Computed values

Within DFT-r2SCAN, the (001) face of sodium magnesium arsenide NaMgAs [P4/nmm, tetragonal] (top layer Na, then As) is found to have a perpendicular relaxation of the outermost sodium atoms away from the slab's central plane of -0.13 Å. The (110) face of platinum tin oxide PtSnO4 [I4_1md, tetragonal] (top layer 2 O, then PtSn) was studied in DFT-r2SCAN, where its perpendicular relaxation of the outermost oxygen atoms away from the slab's central plane equals 0.09 Å. Within r²SCAN+rVV10, the (010) surface of Ba5P9 [Fdd2] (ending in Ba over 2 P) is found to have a perpendicular relaxation of the outermost barium atoms away from the slab's central plane of -0.31 Å. The (110) face of scandium titanium rhodium boride Sc2TiRh5B2 [P4/mbm, tetragonal] (top layer a half layer of Ti, then ScRh2) was studied in DFT-r2SCAN, where its perpendicular relaxation of the outermost titanium atoms away from the slab's central plane equals -0.14 Å.